Calculated properties

compound  case  theory  remark  reaction energy (from the separated reactants to the adsorbed products) [eV]
Ru(0001) (clean surface)  reaction HfCp(NMe2)3 → C11H22HfN3* + H* (by C-H scission; HfCp(NMe2)3 = (cyclopentadienyl)tris(dimethylamido)hafnium) at a full inhibitor layer of acetic acid (bound by AcOH → C2H3O2* + ½ H2; 7.6 per nm²), less one molecule per cell,, simulation cell cross-section 1.57 nm²  r²SCAN+rVV10  not checked against measurements; a product has no bond to the surface, and might desorb  0.26